Computed values

optB88-vdW gives W₂Si in #140 a density of states within about 0.2 eV of the Fermi energy of 0.582 states/eV per atom.